Simulation summary

With r²SCAN+rVV10, we obtain for the removal of one surface atom as SrF2(g) on initially bare tetragonal SrTiO3(001), SrO-ended, after adsorbing 7.4 HF per nm² (1.21 nm² cell) (remark: not checked against measurements; a rebuilt layer, which a real surface needn't reach; an upper bound) a removal energy (at the easiest site found, with any ligands taken from the surface) of 4.54 eV. Calculations on the reaction NH2N(CH3)2(g) → NH2* + N(CH3)2* (dissociative adsorption; NH2 goes to the In rest atom and N(CH3)2 to the In adatom) at an adatom and the nearest rest atom (bare In and bare In) on clean InN(0001) surface with indium adatoms in a (2×2) arrangement (1.30 nm² surface cell) with HSE06-D3(BJ)//r²SCAN+rVV10 (remark: not checked against measurements; its electronic state is in doubt; the surface has already gained unpaired spins) yield an adsorption energy before reaction (negative if bound) of -1.62 eV. Calculations on S substituting for C, plus added H, near the SiO2/4H-SiC(11-20) interface (2.2 Å into the 4H-SiC from interface 1) with DFT-r2SCAN (remark: one site in one model; not checked against measurements) yield a binding energy (positive if bound) relative to a free H atom (charge +1 before and after) of 2.75 eV, a binding energy (positive if bound) relative to a free H atom (charge 0 before and after) of 1.19 eV, a binding energy (positive if bound) relative to a free H atom (charge -1 before and after) of 1.99 eV, a binding energy (positive if bound) relative to a free H atom (Fermi level at the VBM of 4H-SiC) of 2.75 eV, a binding energy (positive if bound) relative to a free H atom (Fermi level at mid-gap of 4H-SiC) of 2.55 eV and a binding energy (positive if bound) relative to a free H atom (Fermi level at the CBM of 4H-SiC) of 1.56 eV. Calculations on Br-covered Rh(111) at a coverage of 1.3 Br atoms/nm², starting from the clean surface (0.75 nm² surface cell) with RPBE//r²SCAN+rVV10 (remark: its electronic state is in doubt; r2SCAN+rVV10 missed its lab check on level shifts; r2SCAN+rVV10's magnetism here may be an artefact) yield a work function of 4.80 eV and a change in work function from the unmodified surface of -0.18 eV. With DFT-r2SCAN, we obtain for an O atom (neighbours Ga at 1.84 Å (which has 4 O), Ga at 1.88 Å (3 O), Ga at 2.12 Å (5 O); 2.75 Å from the defect) at an O vacancy with one H 2.2 Å away (charge 0; as H on metal; the missing O was bonded to 3 Ga; the metals nearest to the vacant site are Ga at 1.6 Å, Ga at 1.7 Å, Ga at 2.4 Å, Ga at 3.7 Å and Ga at 3.7 Å) in amorphous mixed oxide of indium, gallium and zinc in the atomic proportions 1:4:1 (remark: a learned potential made the glass; this form is never the stable one in HSE06) a net s spin on the atom (in its PAW sphere) of 0.004 electrons and a net p spin on the atom (in its PAW sphere) of 0.049 electrons. With PBEsol ΔSCF on r²SCAN+rVV10 geometries, we obtain for a W atom (in F5W; bonded to 5 F, and to 3 Pd of the surface) of the adsorbed product of the step WF6 → WF5* + F* on bare Pd(111) surface (adsorbed at a surface density of 0.95 × 10¹⁴ per cm²) (remark: not checked against measurements; the product may have lower forms; less sure for a transition metal in a compound) a core-level W 4f7/2 binding-energy shift (relative to W bonded to 6 F in gaseous WF6, after adding the adsorbate-free surface's work function) of -5.71 eV. Calculations on La on Hf's site next to Sn on Hf's site in monoclinic HfO2 (P21/c) (charge 0, spin 1/2, about C1 symmetry, nucleus: Hf with 7 O at 2.02 to 2.30 Å, 2.16 Å from the atom with the most spin) with PBEsol on HSE06 geometries (remark: the isotropic part lacks core polarization) yield an isotropic ¹⁷⁷Hf hyperfine coupling a of -9.20 MHz and an axial ¹⁷⁷Hf hyperfine coupling b (A∥ = a + 2b) of 1.16 MHz. Calculations on P42/nmc ZrO2 containing 3.12 cation% Sr, compensating O vacancies on 1.56% and further uncompensated O vacancies on 3.12% of the O sites (fully relaxed Zr31SrO61 supercell, one special quasi-random structure) with DFT-HSE06 (remark: not checked against measurements; the tetragonal cell is distorted, and is tetragonal only on average) yield a calculated band gap (counting any defect levels) of 1.96 eV. With harmonic transition-state theory on RPBE//rev-vdW-DF2, we obtain for the reaction TaF* → Ta* + F* on Si-terminated TaSi2(10-12) precovered with 3.9 Cl per nm² (1.53 nm² cell) (remark: an adsorbed state may be short-lived) a log10 of the backward rate constant in s⁻¹ (300 °C, per site at unit coverages) of 11.8. With r²SCAN+rVV10 on rescaled PBEsol geometries, we obtain for the square-microfaceted, densely packed step (type A) on the (111) surface, terminated by Ti atoms, of TiN (Fm-3m) ((113) vicinal model, 4.3 Å terrace width, non-reconstructed one-layer step, energetically preferred edge termination in PBEsol halfway between the chemical potential limits, 3-coordinate N as its lowest-coordinated atom, nitrogen surplus of 1.3 atoms per edge repeat referenced to crystal and terraces) (remark: such dipoles came out smaller than the few measured ones) a step dipole moment per period (positive if it lowers the work function) of 0.146 D. Calculations on an O atom (bonded to 2 In and 2 Ga at 1.96 to 2.35 Å) in amorphous mixed oxide of indium, gallium and zinc in the atomic proportions 2:3:1 (quenched sample no. 3, free of defects) with DFT-r2SCAN (remark: such values missed their lab check; a learned potential made the glass) yield a quadrupole coupling C_Q of ¹⁷O of -3.80 MHz and a field-gradient asymmetry η of 0.25. Calculations on a complex of an In-on-Ga substitution and a Fe-on-Ga substitution (In_Ga–Fe_Ga) in GaN (charge 0, spin 5/2, about Cs symmetry, nucleus: In with 4 N at 2.10 to 2.11 Å, part of the defect, 3.21 Å from the atom with the most spin) with r²SCAN on HSE06 geometries yield a quadrupole coupling eQVzz/h of ¹¹⁵In of 27.6 MHz and a net spin on the atom (in its Voronoi cell) of 0.009 electrons. Calculations on the Ga vacancy at the Sb core of the 90° Shockley partial in GaSb (F-43m) (Burgers vector 1/6⟨112⟩, line along ⟨110⟩, glide plane (111), core structure: glide set, with the double-period reconstruction, one defect per 17.3 Å of line) with DFT-r2SCAN (remark: not checked against measurements) yield a transition level above the bulk valence band (0/-1, in the bulk) of 0.06 eV, a transition level above the bulk valence band (-1/-2, in the bulk) of 0.15 eV and a transition level above the bulk valence band (-2/-3, in the bulk) of 0.28 eV. Calculations on an O atom (neighbours In at 2.03 Å (which has 5 O), In at 2.13 Å (5 O), In at 2.20 Å (6 O); 2.76 Å from the defect) at an O vacancy (charge +2; the missing O was bonded to 1 In and 1 Ga; nearest metals In at 2.3 Å, Zn at 2.9 Å, Ga at 3.1 Å, In at 3.2 Å and In at 3.3 Å) in a-InGaZnO4 (cooling rate 3 K/ps) with DFT-r2SCAN (remark: such values missed their lab check; a learned potential made the glass; includes a lasting rearrangement of the glass) yield a quadrupole coupling C_Q of ¹⁷O of 4.68 MHz and a field-gradient asymmetry η of 0.63. Calculations on a Ga atom (bonded to 4 O; 3.91 Å from the defect) at interstitial H (charge -1; as H on metal; nearest metals In at 1.8 Å, In at 2.0 Å, In at 2.1 Å, Ga at 3.2 Å and In at 3.5 Å) in indium gallium oxide (amorphous, 2 In per 1 Ga) with LAK on r²SCAN geometries (remark: such values missed their lab check; a learned potential made the glass; usually not the lowest form at this charge) yield a quadrupole coupling C_Q of ⁷¹Ga of 24.2 MHz. Calculations on the reaction SiH2I2* → SiH2I* + I* on Si-terminated CoSi2(111) precovered with 1.3 iPr-amd per nm² (1.49 nm² cell, iPr-amd: N,N'-diisopropylacetamidinate) with harmonic transition-state theory on RPBE//rev-vdW-DF2 (remark: the reactant is unbound in this method, so this means little) yield a log10 of the forward rate constant in s⁻¹ (200 °C) of -3.3, a log10 of the forward rate constant in s⁻¹ (300 °C) of -0.6 and a log10 of the forward rate constant in s⁻¹ (400 °C) of 1.2. With HISS, we obtain for Mg on Si's site next to Ti on Si's site in 4H-SiC (P63mc) (on the quasi-cubic site of Si and the quasi-cubic site of Si, net spin 2 μB at charge 0 and 1 μB at charge -1) (remark: the spin is unsure; such barriers missed their lab check, and real ones can be far lower) a Marcus capture barrier (hole capture at charge -1) of 0.10 eV. Calculations on sulfur on the silicon site near the SiO2/silicon(001) interface (4.0 Å from interface 1 on the Si side) with DFT-HSE06 (remark: one site in one model; shallow levels aren't counted) yield a stable charge with the Fermi level at the VBM of Si of 2 e and a stable charge with the Fermi level at the CBM of Si of 0.00 e. Calculations on the band of the antisymmetric Si-N stretch of NH bonded to two Si (3 modes per cell) at the reacting site before the step N-H* + HfI4 → N-HfI3* + HI on β-Si3N4(0001) functionalized with NH2 at 6.0/nm² and NH at 6.0/nm² (cell area 1.5 nm²) with DFT-PBEsol yield a mean length of the stretching bonds of 1.718 Å. With HSE06 on r²SCAN geometries, we obtain for an O atom (bonded to 4 In; 2.64 Å from the defect) at an O vacancy holding one H (charge +1; as H on metal; the missing O was bonded to 3 In and 1 Ga; nearest metals In at 2.1 Å, Ga at 2.2 Å, In at 2.2 Å, In at 2.5 Å and In at 3.4 Å) in indium gallium oxide (amorphous, 3 In per 1 Ga) (remark: such values missed their lab check; a learned potential made the glass) a quadrupole coupling C_Q of ¹⁷O of 2.35 MHz. With DFT-r2SCAN, we obtain for a Ga atom (bonded to 4 O; 3.07 Å from the defect) at an O vacancy (charge 0; the missing O was bonded to 1 In and 2 Ga; nearest metals Ga at 1.6 Å, Ga at 1.6 Å, In at 2.9 Å, Ga at 3.1 Å and Zn at 3.1 Å) in amorphous mixed oxide of indium, gallium and zinc in the atomic proportions 1:2:1 (remark: such values missed their lab check; a learned potential made the glass) a quadrupole coupling C_Q of ⁷¹Ga of 17.0 MHz and a field-gradient asymmetry η of 0.89. With HISS, we obtain for a B-on-Ge substitution (B_Ge) in α-quartz GeO2 (P3121) (μ_tot(q = +1) = 2 μB, μ_tot(q = 0) = 1 μB, q = 0 in a metastable atomic configuration) (remark: the same atoms are lower as another defect; such values missed their lab check) a relaxation energy (charge +1, from the geometry of charge 0) of 1.31 eV, a Huang Rhys factor (charge +1, from the geometry of charge 0) of 30, an effective phonon energy (charge +1, along the +1/0 configuration coordinate) of 39 meV, a relaxation energy (charge 0, from the geometry of charge +1) of 1.80 eV, a Huang Rhys factor (charge 0, from the geometry of charge +1) of 52 and an effective phonon energy (charge 0, along the +1/0 configuration coordinate) of 31 meV. Calculations on a complex of a Si-on-Ga substitution and an O-on-P substitution (Si_Ga–O_P) in GaP (charge +1, spin 1/2, about Cs symmetry, nucleus: Ga with 4 P at 2.36 to 2.38 Å, 3.8 Å from the atom with the most spin, mean of 2 alike) with DFT-HSE06 (remark: this charge is never the stable one; the isotropic part lacks core polarization) yield a principal ⁶⁹Ga hyperfine value (smallest in size) of 48.3 MHz, a principal ⁶⁹Ga hyperfine value (middle in size) of 49.3 MHz and a principal ⁶⁹Ga hyperfine value (largest in size) of 57.7 MHz. With r²SCAN+rVV10, we obtain for a neutral Sb atom on As's site in clean AlAs(110) (1.36 nm² cell) a Bader charge of the Sb atom (in the top atomic layer) of -1.65 e, a Bader charge of the Sb atom (in the second atomic layer) of -1.92 e, a Bader charge of the Sb atom (in the third atomic layer) of -1.93 e, a Bader charge of the Sb atom (in the fourth atomic layer) of -1.93 e and a Bader charge of the Sb atom (in the sixth atomic layer) of -1.95 e. Calculations on the etch step H(g) → H (on its neighbour O), with none of the surface's bonds parted, though O-Si is stretched to 2.3 Å (the first reaction of H• near the Si-O back bond of (*O)2(*S)SiF; S in place of one of the site's O neighbours) on hydroxylated α-cristobalite SiO2(101) with 4.9 single silanols per nm² (1.63 nm² surface cell) with ωB97M-V//r²SCAN+rVV10 (remark: r2SCAN+rVV10 missed its lab check on barriers; another bond may react more easily; semilocal DFT tends to lower or remove radicals' barriers) yield an activation barrier (from the adsorbed state) of 1.73 eV, a transition-state energy (relative to the separated reactants) of 1.77 eV, a reverse barrier of 0.89 eV and an overall barrier (largest rise from any state to a later one) of 1.77 eV. Calculations on the reaction Ni(CH2CHCH2)(Cp)* → Ni(CH2CHCH2)* + (Cp)* on Si-terminated NiSi2(111) precovered with 5.2 I per nm² (surface cell area 1.15 nm²) with r²SCAN+rVV10//rev-vdW-DF2 (remark: the same calculation in rev-vdW-DF2 missed its lab check on clean surfaces' barriers; any barrier to entering the layer is left out; DFT didn't follow the whole path) yield an energy of the transition state relative to the gas-phase reactant of -0.22 eV. With G0W0@ωB97X-D3(BJ)//ωB97X-D3(BJ), we obtain for gaseous BF3(PMe3) (name: trifluoro(trimethylphosphine)boron) a binding energy of occupied level 13 (counted from the highest, with levels of like energy grouped) of 19.6 eV. Calculations on a Cr-on-Ga substitution (Cr_Ga) in CuAu-I ordered GaInAs2 (P-4m2) (M_tot = 3 μ_B at q = 0, M_tot = 4 μ_B at q = -1) with HISS (remark: such barriers missed their lab check, and real ones can be far lower) yield a classical capture barrier from the configuration-coordinate curves (electron capture at charge 0) of 0.49 eV. With PBEsol on HSE06 geometries, we obtain for a complex of an Y-on-Zr substitution and a Nb-on-Zr substitution (Y_Zr–Nb_Zr) in m-ZrO2 (charge -1, spin 1/2, about C1 symmetry, nucleus: O with 3 Zr at 2.12 to 2.29 Å and 1 Nb at 2.20 Å, 2.2 Å from the atom with the most spin) an isotropic ¹⁷O hyperfine coupling a of 0.98 MHz, an axial ¹⁷O hyperfine coupling b (A∥ = a + 2b) of -3.28 MHz and a net spin on the atom (in its Voronoi cell) of 0.032 electrons. Calculations on the etch step (*Ge)2(*GeBr)GeBr + H2O(g) + H2O(g) → (*Ge)2(*GeBr)Ge(OH) + HBr(g) + H2O(g) (H2O replacing Br, with a second H2O as the proton's relay) on (100) germanium with a 2×1 dimer reconstruction and every dimer atom singly Br-terminated (1.28 nm² surface cell) with transition-state theory on HSE06-D3(BJ)//r²SCAN+rVV10 with a ωB97M-V cluster correction (remark: r2SCAN+rVV10 missed its lab check on barriers; the products lie above the transition state; the saddle may be that of another motion) yield a log10 of the rate constant of crossing the barrier in s⁻¹ (from the adsorbed state, 25 °C) of -9.0, a log10 of the rate constant of crossing the barrier in s⁻¹ (from the adsorbed state, 250 °C) of -0.4 and a log10 of the rate constant of crossing the barrier in s⁻¹ (from the adsorbed state, 600 °C) of 4.0. Calculations on a complex of a F-on-O substitution and a Ca-on-La substitution (F_O–Ca_La) in rhombohedral AlLaO3 (R-3c) (charge 0, atom: O with 2 Al at 1.88 to 1.89 Å, 1 Ca at 2.52 Å and 3 La at 2.56 to 2.78 Å, 2.5 Å from the defect) with PBEsol ΔSCF on r²SCAN geometries (remark: such values missed their lab check) yield a core-level O 1s binding-energy shift (relative to the perfect crystal) of -0.07 eV. With DFT-HSE06, we obtain for an As dangling bond (backed by one As, one Ga and one In) with Se in place of the As near the interface of Al2O3 on As-terminated In0.5Ga0.5As(001) (1.3 Å into the In0.5Ga0.5As from interface 2, the lower As-terminated (001) face of In0.5Ga0.5As against Al2O3) (remark: one site in one model; shallow levels aren't counted) a stable charge across the gap of In0.5Ga0.5As of 0.00 e.